Relaxed structures from a DFT study of interstitial C near the interface of Al2O3 on 4H-SiC(0001)

They can include metastable forms and reference structures, such as a clean host or a free molecule. Learned potentials proposed many of the starting structures, and made any amorphous part.

A periodic cell (Al50C76H4O81Si75, charge -4), relaxed in HSE06:
286
Lattice="11.0974 0 0 -0.4268 11.0892 0 0.2194 0.2714 24.2736" pbc="T T T"
C 0.028 0.067 0.22
C 8.17 0.736 0.182
C 2.27 2.304 0.175
C 7.316 3.7 0.232
C 4.315 4.436 0.196
C 6.505 6.637 0.222
C 0.44 8.166 0.173
C 5.192 1.459 0.304
C 10.29 3.094 0.343
C 3.466 7.474 0.32
C 8.696 8.915 0.266
C 5.585 9.564 0.307
C 2.606 10.312 0.26
C 1.295 5.177 0.357
C 9.458 5.954 0.442
Si 6.477 0.21 0.842
Si 3.462 0.955 0.814
Si 0.473 1.813 0.753
Si 8.61 2.49 0.821
Si 5.606 3.222 0.828
Si 4.765 6.161 0.781
Si 1.71 6.967 0.825
Si 6.915 8.374 0.824
Si 0.873 9.887 0.802
Si 2.65 3.989 0.938
Si 7.738 5.411 0.897
Si 9.039 10.664 0.878
Si 9.925 7.673 0.953
Si 3.896 9.165 0.993
Si 10.699 4.713 1.059
C 3.464 1.009 2.748
C 0.51 1.77 2.726
C 4.748 6.19 2.731
C 6.459 0.26 2.764
C 8.585 2.479 2.76
C 5.601 3.225 2.755
C 2.621 3.979 2.816
C 7.73 5.433 2.8
C 1.753 6.93 2.762
C 9.882 7.675 2.836
C 6.916 8.395 2.754
C 0.891 9.885 2.753
C 9.016 10.635 2.783
C 10.721 4.723 2.906
C 3.895 9.154 2.857
Si 1.756 0.52 3.364
Si 9.885 1.274 3.369
Si 6.882 1.988 3.377
Si 3.899 2.729 3.386
Si 0.914 3.471 3.42
Si 8.999 4.198 3.426
Si 6.015 4.951 3.387
Si 3.046 5.714 3.389
Si 0.063 6.451 3.448
Si 8.168 7.165 3.41
Si 5.189 7.907 3.386
Si 2.17 8.66 3.398
Si 10.298 9.409 3.407
Si 7.313 10.128 3.389
Si 4.322 10.882 3.406
C 1.753 0.521 5.285
C 9.867 1.272 5.287
C 6.868 1.994 5.295
C 3.89 2.737 5.299
C 0.907 3.475 5.318
C 8.996 4.213 5.323
C 6.012 4.958 5.298
C 3.036 5.707 5.302
C 0.051 6.448 5.336
C 8.154 7.176 5.314
C 5.173 7.909 5.303
C 2.172 8.654 5.308
C 10.288 9.407 5.309
C 7.297 10.129 5.299
C 4.31 10.878 5.309
Si 6.441 0.27 5.922
Si 3.454 1.015 5.916
Si 0.476 1.75 5.911
Si 8.571 2.487 5.918
Si 5.594 3.233 5.918
Si 2.614 3.975 5.918
Si 10.714 4.712 5.92
Si 7.719 5.452 5.923
Si 4.74 6.189 5.931
Si 1.756 6.934 5.935
Si 9.861 7.682 5.925
Si 6.871 8.408 5.932
Si 3.885 9.147 5.92
Si 0.899 9.89 5.918
Si 9.004 10.636 5.909
C 6.422 0.263 7.817
C 3.447 1.018 7.809
C 0.466 1.752 7.802
C 8.555 2.489 7.813
C 5.591 3.241 7.815
C 2.605 3.977 7.817
C 10.705 4.714 7.808
C 7.721 5.461 7.81
C 4.733 6.189 7.832
C 1.748 6.926 7.824
C 9.854 7.688 7.807
C 6.857 8.412 7.829
C 3.873 9.146 7.828
C 0.896 9.886 7.813
C 8.991 10.638 7.801
Si 8.117 0.758 8.442
Si 5.156 1.515 8.438
Si 2.171 2.251 8.434
Si 10.269 2.982 8.413
Si 1.314 5.201 8.445
Si 9.429 5.966 8.434
Si 0.466 8.159 8.447
Si 8.566 8.914 8.443
Si 10.705 11.113 8.425
Si 7.293 3.75 8.454
Si 4.31 4.461 8.468
Si 6.444 6.682 8.467
Si 3.448 7.42 8.465
Si 5.572 9.63 8.491
Si 2.597 10.387 8.459
C 8.078 0.754 10.337
C 5.142 1.529 10.309
C 2.158 2.258 10.335
C 10.248 2.977 10.287
C 1.298 5.186 10.342
C 9.443 5.994 10.303
C 0.472 8.154 10.343
C 8.559 8.93 10.317
C 10.698 11.107 10.309
C 7.3 3.776 10.361
C 4.3 4.448 10.381
C 6.446 6.678 10.356
C 3.428 7.406 10.357
C 5.546 9.614 10.414
C 2.587 10.404 10.365
Si 0.435 1.754 10.879
Si 8.538 2.482 10.862
Si 10.664 4.713 10.933
Si 8.972 10.65 10.924
Si 6.348 0.267 11.012
Si 3.449 1.053 10.952
Si 5.608 3.228 10.994
Si 2.572 3.974 10.957
Si 7.777 5.519 11.015
Si 4.738 6.19 10.965
Si 1.723 6.891 10.97
Si 9.847 7.721 10.959
Si 6.872 8.397 11.021
Si 3.82 9.122 11.026
Si 0.88 9.88 10.95
H 0.41 1.742 12.363
O 8.476 2.395 12.51
O 10.566 4.662 12.515
H 4.716 6.183 12.452
O 6.09 0.337 12.623
O 3.497 1.184 12.615
O 5.706 3.137 12.625
O 2.536 3.97 12.623
O 8.045 5.68 12.636
O 1.756 6.832 12.639
O 9.787 7.926 12.599
O 7.001 8.262 12.602
O 3.583 9.116 12.646
O 0.838 9.73 12.599
O 9.079 10.779 12.554
Al 8.215 7.464 13.632
Al 9.548 1.172 13.722
Al 7.044 2.544 13.654
Al 9.261 4.469 13.711
Al 2.089 8.526 13.656
Al 10.229 9.495 13.696
Al 4.253 11.211 13.731
Al 3.33 2.678 13.835
Al 2.275 5.442 13.938
O 10.132 2.812 14.262
O 10.485 11.237 14.408
O 7.63 3.973 14.532
O 7.927 1.161 14.575
O 8.835 8.913 14.647
O 2.803 10.343 14.637
O 1.886 1.848 14.677
O 4.66 1.774 14.747
O 2.808 7.083 14.741
O 3.392 4.251 14.781
O 9.611 5.813 14.831
O 0.592 8.865 14.799
Al 1.107 11.086 14.852
Al 0.53 2.923 15.116
O 0.943 4.691 15.054
O 7.405 7.028 15.182
O 5.296 10.527 15.155
Al 7.128 5.339 15.638
Al 7.154 0.246 15.832
Al 10.895 5.738 15.946
O 5.519 5.144 16.134
Al 3.997 9.77 16.117
Al 8.226 8.426 16.27
Al 3.995 4.574 16.388
Al 3.142 7.334 16.448
Al 4.766 1.649 16.52
O 0.712 10.694 16.591
O 11.116 2.365 16.725
Al 0.477 8.724 16.699
O 6.533 1.741 16.843
O 0.901 6.881 16.809
O 4.734 8.155 16.785
O 2.46 8.952 16.832
O 7.443 10.124 16.887
O 9.818 8.531 17.135
O 3.671 11.221 17.107
O 7.78 4.771 17.206
O 3.855 2.997 17.258
O 3.134 5.818 17.344
O 10.257 5.115 17.505
Al 0.261 0.835 17.59
O 7.49 7.412 17.708
Al 7.427 3.125 17.75
Al 2.112 10.607 17.877
Al 10.61 3.451 18.104
O 1.889 1.171 18.221
O 1.332 4.09 18.196
Al 1.512 5.849 18.209
Al 8.749 6.067 18.212
Al 5.809 7.763 18.216
O 8.984 2.647 18.325
Al 2.5 2.784 18.389
O 9.683 11.142 18.488
O 0.703 9.056 18.614
Al 7.324 10.302 18.701
O 5.749 9.471 18.943
Al 10.025 8.811 19.097
O 6.433 3.382 19.248
O 9.877 7.014 19.308
O 5.553 6.341 19.442
O 2.716 10.221 19.44
O 7.656 0.812 19.521
O 10.969 2.328 19.509
Al 9.45 1.288 19.59
O 8.314 9.248 19.631
O 1.69 6.682 19.744
O 8.302 5.301 19.754
Al 1.977 8.572 19.88
O 5.037 0.892 20.04
Al 6.621 5.012 19.957
O 3.76 8.188 19.953
Al 4.38 10.06 19.955
O 2.772 2.813 20.099
Al 6.421 1.951 20.333
Al 1.067 2.611 20.792
Al 4.473 6.903 20.832
Al 9.507 6.203 20.911
O 10.326 9.172 20.947
Al 3.831 1.762 21.026
O 0.717 4.349 21.038
O 9.592 0.576 21.396
Al 1.512 5.855 21.421
Al 8.585 9.152 21.425
C 1.584 0.731 21.462
O 4.969 2.967 21.583
O 3.452 5.616 21.58
O 8.347 7.329 21.718
O 1.694 8.873 21.659
O 4.386 10.119 21.739
O 2.793 0.438 21.781
O 7.489 2.234 21.787
O 6.618 5.076 21.778
O -0.054 6.759 21.782
O 5.731 7.699 21.81
O 7.119 10.131 22.033
O 9.328 4.637 22.065
O 0.121 2.327 22.299
Al 0.064 8.447 22.377
Al 11.028 0.57 22.505
Al 8.17 0.685 22.464
Al 7.779 3.877 22.536
Al 6.947 6.696 22.539
Al 4.043 4.156 22.581
Al 10.927 4.02 22.699
Al 5.61 9.302 22.665
Al 2.882 9.771 22.667
O 2.825 2.856 23.034
O 9.377 9.256 23.148
O 1.264 5.169 23.229
O 3.747 8.22 23.228
H 5.424 1.746 23.482
H 9.758 6.22 23.629

A periodic cell (Al50C75H4O81Si75), relaxed in r2SCAN:
285
Lattice="11.0974 0 0 -0.4268 11.0892 0 0.2194 0.2714 24.2736" pbc="T T T"
C 0.08 0.081 0.054
C 8.181 0.736 0.127
C 2.278 2.372 0.16
C 10.307 3.032 0.206
C 7.324 3.692 0.231
C 4.338 4.451 0.178
C 6.603 6.622 0.221
C 0.351 8.204 0.208
C 8.677 8.91 0.247
C 5.619 9.57 0.245
C 2.592 10.296 0.213
C 5.186 1.457 0.276
C 1.239 5.106 0.278
C 9.481 5.94 0.436
C 3.789 7.455 0.353
Si 6.518 0.224 0.814
Si 3.497 0.924 0.836
Si 0.48 1.765 0.751
Si 8.617 2.453 0.791
Si 5.63 3.203 0.838
Si 4.963 6.065 0.84
Si 1.456 6.913 0.768
Si 6.941 8.366 0.823
Si 0.861 9.894 0.806
Si 9.073 10.672 0.789
Si 7.787 5.376 0.912
Si 3.945 9.245 0.944
Si 2.706 4.01 0.971
Si 10.671 4.629 1.021
Si 9.869 7.67 0.987
C 6.474 0.263 2.727
C 3.465 1.013 2.727
C 0.52 1.768 2.693
C 8.608 2.48 2.727
C 5.612 3.222 2.746
C 4.789 6.184 2.742
C 1.78 6.93 2.663
C 6.928 8.4 2.736
C 0.893 9.898 2.727
C 9.045 10.641 2.718
C 2.634 3.989 2.81
C 7.751 5.426 2.801
C 9.878 7.673 2.841
C 3.909 9.152 2.798
C 10.732 4.701 2.858
Si 1.759 0.519 3.374
Si 9.892 1.266 3.364
Si 6.905 1.988 3.374
Si 3.92 2.732 3.4
Si 0.923 3.466 3.42
Si 9.014 4.19 3.436
Si 6.051 4.935 3.417
Si 3.069 5.72 3.382
Si 0.062 6.438 3.426
Si 8.172 7.16 3.428
Si 5.216 7.915 3.389
Si 2.177 8.669 3.364
Si 10.302 9.413 3.404
Si 7.341 10.133 3.369
Si 4.347 10.882 3.399
C 1.758 0.528 5.275
C 9.877 1.276 5.273
C 6.882 2.003 5.279
C 3.897 2.743 5.292
C 0.914 3.477 5.305
C 9.01 4.217 5.319
C 6.022 4.962 5.303
C 3.043 5.72 5.281
C 0.066 6.446 5.308
C 8.157 7.179 5.314
C 5.181 7.922 5.286
C 2.179 8.656 5.27
C 10.294 9.412 5.294
C 7.313 10.138 5.274
C 4.319 10.885 5.285
Si 6.456 0.279 5.917
Si 3.458 1.022 5.921
Si 0.48 1.757 5.925
Si 8.582 2.496 5.93
Si 5.604 3.237 5.928
Si 2.616 3.985 5.923
Si 10.725 4.714 5.934
Si 7.73 5.456 5.943
Si 4.747 6.203 5.934
Si 1.764 6.941 5.937
Si 9.869 7.686 5.928
Si 6.881 8.42 5.935
Si 3.889 9.154 5.918
Si 0.902 9.894 5.919
Si 9.014 10.643 5.917
C 6.432 0.281 7.8
C 3.45 1.029 7.802
C 0.469 1.762 7.809
C 8.56 2.503 7.817
C 5.592 3.252 7.812
C 2.605 3.992 7.811
C 10.71 4.724 7.816
C 7.723 5.468 7.82
C 4.735 6.208 7.823
C 1.754 6.939 7.823
C 9.859 7.691 7.804
C 6.862 8.426 7.821
C 3.878 9.163 7.815
C 0.899 9.89 7.805
C 8.999 10.647 7.8
Si 8.128 0.774 8.448
Si 5.158 1.527 8.438
Si 2.175 2.267 8.447
Si 10.27 2.992 8.441
Si 10.712 11.122 8.442
Si 7.289 3.76 8.478
Si 4.308 4.482 8.462
Si 1.316 5.216 8.466
Si 9.429 5.974 8.454
Si 6.446 6.697 8.473
Si 3.453 7.443 8.474
Si 0.465 8.166 8.46
Si 8.57 8.923 8.451
Si 5.58 9.655 8.481
Si 2.595 10.399 8.459
C 8.095 0.772 10.336
C 5.141 1.544 10.303
C 2.166 2.279 10.348
C 10.243 2.986 10.319
C 9.429 5.997 10.322
C 8.558 8.936 10.324
C 10.706 11.113 10.327
C 7.277 3.784 10.394
C 4.29 4.484 10.358
C 1.296 5.207 10.369
C 6.441 6.699 10.356
C 3.437 7.448 10.376
C 0.463 8.158 10.354
C 5.563 9.66 10.395
C 2.583 10.413 10.357
Si 0.447 1.762 10.911
Si 8.525 2.492 10.91
Si 8.976 10.653 10.941
Si 6.379 0.308 11.007
Si 3.449 1.056 10.959
Si 5.563 3.253 10.99
Si 2.58 4 10.975
Si 10.658 4.724 10.967
Si 7.759 5.53 11.047
Si 4.739 6.213 10.974
Si 1.732 6.917 10.994
Si 9.837 7.717 10.984
Si 6.86 8.422 11.015
Si 3.854 9.176 11.013
Si 0.884 9.876 10.973
H 0.461 1.739 12.387
O 10.513 4.672 12.549
H 4.717 6.19 12.463
O 6.158 0.441 12.64
O 3.53 1.136 12.619
O 8.39 2.406 12.556
O 5.491 3.153 12.644
O 2.639 4.022 12.645
O 9.732 7.898 12.628
O 6.912 8.3 12.607
O 0.864 9.683 12.618
O 9.051 10.751 12.57
O 7.983 5.685 12.676
O 1.82 6.879 12.656
O 3.722 9.305 12.658
Al 8.088 7.461 13.617
Al 4.231 10.952 13.597
Al 6.816 2.311 13.707
Al 3.692 2.805 13.705
Al 9.203 4.221 13.675
Al 2.037 8.547 13.723
Al 10.21 9.429 13.745
Al 9.52 1.095 13.77
Al 2.466 5.503 13.96
O 10.208 2.714 14.19
O 10.521 11.191 14.387
O 7.58 3.781 14.522
O 7.918 1.045 14.626
O 2.701 10.281 14.624
O 4.89 1.804 14.677
O 2.012 1.937 14.718
O 8.751 8.88 14.666
Al 1.575 0.166 14.837
O 3.724 4.39 14.761
O 2.887 7.163 14.752
O 0.482 8.661 14.802
Al 0.608 2.993 15.041
O 1.08 4.753 14.992
O 9.524 5.414 15.032
O 5.214 10.424 15.136
O 7.413 6.894 15.219
Al 7.531 5.168 15.666
Al 10.994 5.753 15.889
Al 6.651 11.25 15.863
Al 3.908 9.719 16.14
Al 8.181 8.398 16.296
Al 4.689 1.56 16.431
Al 4.24 4.521 16.449
Al 3.013 7.287 16.515
O 0.657 10.739 16.534
O 5.991 4.43 16.585
O 11.031 2.547 16.665
Al 0.459 8.73 16.654
O 1.037 6.902 16.773
O 6.379 1.542 16.89
O 4.667 8.122 16.863
O 2.395 8.959 16.865
O 7.377 10.047 16.94
O 9.8 8.448 17.144
O 3.523 11.202 17.079
O 3.85 2.922 17.21
O 8.288 4.691 17.269
O 3.233 5.724 17.301
Al 0.177 0.95 17.451
Al 7.054 3.177 17.563
O 10.604 5.245 17.62
O 7.463 7.378 17.748
Al 9.896 3.541 17.752
Al 1.972 10.62 17.908
O 8.589 2.363 17.952
O 1.739 1.216 18.235
Al 1.344 5.777 18.235
Al 5.784 7.811 18.241
Al 8.846 6.223 18.281
Al 2.597 2.718 18.401
O 9.694 11.24 18.478
O 1.534 4.074 18.561
O 0.665 9.157 18.591
Al 7.244 10.348 18.741
O 5.704 9.492 19.036
Al 10.025 8.931 19.083
O 10.485 2.756 19.341
O 6.352 3.428 19.278
Al 9.297 1.401 19.441
O 9.906 7.132 19.41
O 5.576 6.421 19.509
O 2.619 10.286 19.5
O 8.322 9.317 19.619
O 7.57 0.806 19.673
O 1.634 6.792 19.705
O 8.338 5.338 19.762
Al 6.645 5.052 19.946
Al 1.921 8.624 19.875
O 3.712 8.256 19.999
Al 4.289 10.101 19.974
O 4.878 0.881 20.171
O 2.583 2.688 20.168
Al 0.852 3.262 20.176
Al 6.256 1.994 20.395
Al 4.438 6.947 20.811
O 0.409 4.77 20.91
Al 9.543 6.203 20.948
O 10.368 9.323 20.972
Al 3.533 1.668 21.168
O 9.806 0.761 21.398
Al 1.454 6.083 21.396
Al 8.606 9.166 21.39
O 4.812 2.898 21.62
O 3.399 5.673 21.557
O 8.249 7.36 21.646
O 7.437 2.287 21.803
O 0.472 2.536 21.833
O 6.539 5.106 21.785
O 1.713 8.827 21.758
O 4.256 10.122 21.846
O 2.239 0.534 21.875
O 10.984 6.885 21.931
O 5.515 7.763 22.044
O 7.195 10.236 21.976
O 9.273 4.67 22.122
Al 0.38 0.846 22.224
Al 8.329 0.796 22.362
Al -0.003 8.557 22.439
Al 7.726 3.91 22.53
Al 4.042 4.225 22.526
Al 6.884 6.743 22.522
Al 2.612 10.175 22.506
Al 10.912 4.007 22.553
Al 5.708 9.504 22.579
O 2.798 2.92 23.11
O 9.341 9.156 23.134
O 1.285 5.136 23.172
H 5.414 1.763 23.453
H 9.76 6.232 23.623
O 3.025 7.368 23.882
